{"compound": "gas-phase dissociative electron attachment e⁻ + SiMe3(CH2tBu) → SiMe2(CH2tBu)⁻ + CH3", "method": "PBE0-D3(BJ)//ωB97X-D3(BJ)", "remark": "not checked against measurements", "thermochemical onset at 0 K [eV]": 2.87}
{"compound": "dipolar dissociation (DD) channel e⁻ + OsO₂Cl₂ → Cl⁻ + [OsO₂Cl]⁺ + e⁻ (gas phase)", "method": "PBE0-D3(BJ)//ωB97X-D3(BJ)", "remark": "not checked against measurements", "thermochemical onset at 0 K [eV]": 8.95}